Simulation summary

- gas-phase reaction Hf(OMe)4(NH2Me) → Hf(OMe)4 + MeNH2: a collision-limit estimate on ωB97M(2)//PBE0-D3(BJ) (remark: not checked against measurements) maximum possible log10 k∞ at 200 °C, k∞ in s⁻¹ 9.4, maximum possible log10 k∞ at 300 °C, k∞ in s⁻¹ 10.8, maximum possible log10 k∞ at 400 °C, k∞ in s⁻¹ 11.7
- La substituting for Hf at the 180° domain wall on (010) in ferroelectric orthorhombic (Pca2_1) HfO2, tetragonal order parameter of equal sign on both sides, polar layers in registry, charge q = -1, defect at (0, 0, 0) referred to the nonpolar parent cell, 53 Å² of wall per defect, wall moves by O shifting within its tetrahedral cation cage: HSE06 on r2SCAN+rVV10 geometries (remark: not checked against measurements; uncorrected for its images' field, which can attract the wall) easier-direction activation barrier for a domain-wall step across the defect 0.046 eV, Ea for the wall step through the defect, harder direction 0.390 eV, maximum cumulative energy rise as the domain wall passes the defect, easier direction 0.472 eV, ΔE_barrier for the DW to pass the defect, overall, harder direction 0.587 eV
- cubic RuAl (ruthenium aluminide) (#221), relaxed [111] tensile loading at a fixed hydrostatic pressure of 8 GPa, with the pressurized crystal as the stress and strain reference: PBEsol (remark: past the first instability in r2SCAN) tensile stress (true) at 30% extension 27.5 GPa
- the gas-phase dissociative electron attachment e⁻ + [NbF5]2 → NbF5⁻ + NbF5: PBE0-D3(BJ)//ωB97X-D3(BJ) (remark: not checked against measurements) minimum energy thermochemically required for the reaction at 0 K -1.01 eV
- oxygen-deficient Pb-doped rutile TiO2 (1 Ti-site Pb and 1 O vacancy in 16 f.u.), minimum-energy configuration among those examined, no residual stress, sp. gr. Cm: PBEsol (remark: not checked against measurements; the rutile cell is partly reconstructed; the rutile cell can't hold a distortion that may lower it) lowest Γ-point optical phonon frequency (47-atom cell, no LO-TO splitting) 61 cm-1, highest optic-mode wavenumber at the Brillouin-zone centre (cell of 47 atoms, LO–TO splitting omitted) 843 cm-1
- silicon (100) surface, 2×1 dimer reconstruction, with one hydrogen atom on each dimer atom, reaction Si-H* + MoO2Br2 → Si-(MoO2Br2·H)*, 1.18 nm² supercell, gas pressure 10 Pa: transition-state theory on r2SCAN+rVV10 (remark: this method missed its lab check on sticking probabilities; with estimated vibrations) log10 of the prefactor of the reaction from the adsorbed state in s⁻¹ at 250 °C 12.2, log10 k_fwd (k_fwd in s⁻¹, adsorbed reactant) at 250 °C 5.0
- copper at the Σ9 (221)[1-10] symmetric tilt grain boundary in fcc aluminum, one segregated atom for every 0.96 nm² of boundary: PBEsol (remark: only its sign in r2SCAN was checked against measurements) change in Griffith work of interfacial separation per solute atom (Rice-Wang, negative if embrittling), solute kept at the site where cleavage finds it 0.58 eV
- SiFN(CH3)2* dissociation to N(CH3)2* + SiF* on Si-terminated TiSi2 (C54) (111): optB88-vdW//rev-vdW-DF2 (remark: the same calculation in rev-vdW-DF2 missed its lab check) forward activation barrier from the adsorbed reactant 0.58 eV
- gaseous MgI(NH2), name: amidoiodomagnesium: B2GP-PLYP-D3(BJ)//ωB97X-D3(BJ) (remark: not checked against measurements) vertical ionization potential 8.98 eV, adiabatic ionization potential 8.77 eV, E(neutral) − E(anion) with both at the neutral equilibrium geometry 0.19 eV, adiabatic electron affinity 0.75 eV, vertical detachment energy (VDE) of the anion 1.46 eV
- lone antimony atom on a free-standing one-layer 1H-MoS2 membrane with one vacant S column (two S atoms missing): rev-vdW-DF2 on r2SCAN+rVV10 geometries (remark: not checked against measurements) penetration barrier through the sheet from the landing site 3.71 eV
- polar orthorhombic (Pca21) ZrO2 with Mg on 3.12% of the cation sites and compensating vacancies on 1.56% of the O sites, (001) film at -3% biaxial strain, one quasi-random Zr31MgO63 cell, uniform polarization reversal through the tetragonal structure: PBEsol (remark: the same calculation in r2SCAN+rVV10 missed its lab check; real films switch at far lower fields) intrinsic Ec from the steepest slope of the path (forward) 8.4 MV/cm, intrinsic switching field from the maximum slope of the energy path, backward 8.4 MV/cm
- tetragonal Al3Zr (zirconium trialuminide) (#139), D0_23 structure, 0.2 at.% excess Zr: PBEsol + transition-state theory with r2SCAN vibrations (remark: the same calculation in r2SCAN missed its lab check on diffusion in compounds; a lower path may exist) Arrhenius activation energy of the basal-plane mass-transport diffusion coefficient of Al (not the tracer coefficient) at 300 °C 2.18 eV, lg(D⊥c/(cm²/s)) of Al, net-transport non-tracer diffusivity, T = 100 °C -32.1, lg(D⊥c/(cm²/s)) of Al, net-transport non-tracer diffusivity, T = 300 °C -21.9, lg(D⊥c/(cm²/s)) of Al, net-transport non-tracer diffusivity, T = 400 °C -19.0
- a free-standing (111) film of 5 cation layers cut from polar orthorhombic (Pca21) ZrO2, polar axis c, 1×2 cell, with 1 × (F⁻ added on the positive face and O replaced by F on the negative face) per 92 Å² cell: one-shot HSE06 on r2SCAN+rVV10 orbitals and geometries (remark: not checked against measurements; the k-mesh can miss a band edge) ionisation energy of the positively polarised face 7.32 eV, ionization energy (IE) at the face with negative polarization charge 7.84 eV, electron affinity (EA) on the face with positive polarisation charge 2.51 eV, χ (P⁻ surface) 3.03 eV, calculated E_gap (counting any surface states) 4.81 eV
- wurtzite AlN with 33.3% Sc on the cation sublattice, +1% biaxially strained (0001) film, disorder represented by a single Al32Sc16N48 SQS, concerted polarization flip through the flat-layered hexagonal structure: LDA ferroelectric polarization Ps along c, half of the total reversal 2P_s 99.8 μC/cm2
- one W atom on free-standing monolayer 1H-MoS2 with one S vacancy in the upper face: HSE06+rVV10 on r2SCAN+rVV10 geometries (remark: the same calculation in r2SCAN+rVV10 missed its lab check) energy of the transition state for crossing the sheet, with the free atom as zero -2.08 eV, saddle-point energy for permeation through the sheet, relative to an adatom on the pristine sheet -0.24 eV
- m-hafnium oxide, phosphorus substitutional on hafnium, spin magnetic moments of 0 and 1 μB in charge states +1 and 0, respectively, metastable in charge state +1: DD-r2SCAN (remark: one charge is never the lowest (negative U)) generalized coordinate change ΔQ, charge states +1/0 6.74 amu^½ Å, largest single-atom relaxation between charge states +1 and 0 0.83 Å